First-principles data

vdW-DF-cx gives the MoSi2-type Au₂Al(100) surface (t_film = 11.7 Å) a workfunction of 4.5 eV.
PBEsol+DMFT gives La2FeNiGe4 (space group Amm2) a largest long-lived d-shell local moment in the paramagnetic state of 1.254 μ_B and a maximum equal-time d-shell moment of 2.048 μ_B.
PBEsol gives Zn substituting for Fe in FeCo2PtNi4 (space group Pmmm) (1 in 4) a density of states within about 0.4 eV of the Fermi energy of 1.139 states/eV per atom, a spin polarization near E_F of -55.67 %, a net μ_spin per cell of 33.03 μ_B and a highest spin moment of any atom of 2.701 μ_B.
r²SCAN gives the triclinic V₂Ni₁₃(100) surface (space group P1̄, #2) (t_film = 8.5 Å) a ⟨d_NN⟩ of 2.383 angstrom, a slab thickness between the outermost nuclei of 7.924 angstrom and a minimum nearest-neighbour distance of 2.356 angstrom.
rVV10 gives germanium replacing bismuth (Ge_{Bi}) (site 4 of 4) in triclinic Bi₄STe₅ (space group P1, #1) (1/12 substitution) a unit cell dimension a of 4.391 angstrom, a lattice constant b of 7.601 angstrom, a unit-cell parameter c of 10.51 angstrom, an average distance from the impurity site to the 6 nearest atoms of 3.097 angstrom and a volume change per atom of -2.143 %.
r²SCAN predicts that arsenic replacing platinum (As_{Pt}) in Cr3Si-type Mo₃Pt (1/8 substitution) has a substitutional energy of 0.0 eV.
N12 gives silver replacing calcium (Ag_{Ca}) in tetragonal Sr₃CaF₈ (space group I4/mmm, #139) (1/4 substitution) (remark: doubtful: it includes the strain energy of another functional's geometry) a substitutional energy of 9.3 eV.
PBEsol predicts that the orthorhombic LaFeSi₂(001) surface (space group Cmcm, #63) (t_film = 8.0 Å) has a workfunction of 3.7 eV.
r²SCAN predicts that tetragonal Sr₂Cu₄GeP₃ (space group P4̄m2, #115) has a unit cell dimension a of 4.136 angstrom and a unit-cell parameter c of 9.986 angstrom.
HSEsol predicts that a sheet of Sb6S3Se2Te4 (space group Cm) (1 layer) has a theoretical VBM–CBM gap of 1.0 eV.
MS-B86bl predicts that trigonal Ba₂SrAl₂SnO₉ (space group P3̄m1, #164) has a volume per atom of 13 Å3/atom.
HSE06 gives tellurium replacing bismuth (Te_{Bi}) in ullmannite-type IrBiSe (1/8 substitution) (remark: doubtful: it includes the strain energy of another functional's geometry) a substitutional energy of 0.5 eV.
GAM predicts that the (110) surface of Mn3IrSi (space group P213) (8.8 Å film) (remark: doubtful: it includes the strain energy of another functional's geometry) has a γ_surf of 2.4 J/m².
SOGGA gives monoclinic LiAgSb₂O₄ (space group Pm, #6) a static relative permittivity of 16.
r²SCAN predicts that a neutral sulfur self-interstitial (Sᵢ) in cubic CdZnS₂ (space group F4̄3m, #216) (32-atom simulation cell, with respect to the elemental phases) has an E_form of 1.8 eV.
r2SCAN+D3(BJ) predicts that antimony replacing sulfur (Sb_{S}) (site 3 of 3) in monoclinic hafnium trisulphide (HfS₃) (space group P2₁/m, #11) (1/24 substitution) has a net μ_spin per cell of 1 μ_B and a highest spin moment of any atom of 0.315 μ_B.
HSE06 gives the tetragonal Ba₂VS₄(001) surface (space group I4/mmm, #139) (t_film = 15.6 Å) a workfunction of 4.4 eV.
MS-PBEl gives the tetragonal RuIr(110) surface (space group I4₁/amd, #141) (t_film = 9.4 Å) (remark: doubtful: it includes the strain energy of another functional's geometry) a γ_surf of 3.3 J/m².
r²SCAN predicts that the monoclinic Ge₄S₂SeTe(010) surface (space group P2₁/m, #11) (t_film = 9.8 Å) (remark: doubtful: it includes the strain energy of another functional's geometry) has a γ_surf of 0.2 J/m².
r2SCAN+D3(BJ) gives a neutral tin-on-gold antisite defect (Sn_{Au}) in cubic AuSnSb (space group F4̄3m, #216) (supercell size: 24 atoms) a density of states within about 0.4 eV of the Fermi energy of 0.338 states/eV per atom.
PBEsol predicts that the tetragonal Ta₂NbO₆(100) surface (space group P4₂/mnm, #136) (t_film = 9.9 Å) has a γ_surf of 1.3 J/m².
mTASK gives a neutral sulfur-on-phosphorus antisite defect (S_{P}) in orthorhombic CuPS (space group Pnma, #62) (supercell size: 24 atoms) a density of states within about 0.4 eV of the Fermi energy of 0.077 states/eV per atom.
PBEsol predicts that the trigonal Zr₄CN₃(101̄0) surface (space group P3̄m1, #164) (t_film = 13.8 Å) has a γ_surf of 2.5 J/m².
PET-OMAD-S+D3(BJ) (machine-learned potential) predicts that copper replacing silver (Cu_{Ag}) in orthorhombic SrAg₂GeS₄ (space group I222, #23) (1/8 substitution) has a substitutional energy of -0.1 eV.
r2SCAN+rVV10+SOC predicts that the (001) surface of Hf2Ti2N3 (space group C2/m) (15.2 Å film) has a workfunction of 3.6 eV.
HISS predicts that the orthorhombic HgZn₄S₃Se₂(100) surface (space group Imm2, #44) (t_film = 7.9 Å) has an EA of 3.8 eV.
r²SCAN predicts that a slab cut parallel to the (100) plane of BaFeSi₃ (with a thickness of about 8 Å, orientation given in the ordered crystal's own axes) (remark: doubtful) has a workfunction of 3.1 eV.
PET-OMat-S (machine-learned potential) predicts that bismuth replacing mercury (Bi_{Hg}) in monoclinic HgZn₂Se₃ (space group Cc, #9) (1/6 substitution) has a substitutional energy of 0.7 eV.
r²SCAN predicts that rhombohedral Ag₂CuAl₄ (space group R3m, #160) has a density of states within about 0.4 eV of the Fermi energy of 0.314 states/eV per atom.
PBEsol predicts that orthorhombic TiRuBi₂O₈ (space group Amm2, #38) has a density of states within about 0.4 eV of the Fermi energy of 0.383 states/eV per atom.
r2SCAN+rVV10 predicts that cubic TiRhCo₄ (space group F4̄3m, #216) (remark: doubtful) has a density of states within about 0.4 eV of the Fermi energy of 0.965 states/eV per atom, a spin polarization near E_F of -56.16 % and a highest spin moment of any atom of 1.874 μ_B.
TM gives the tetragonal LaAuN(100) surface (space group P4/nmm, #129) (t_film = 5.5 Å) a workfunction of 3.0 eV.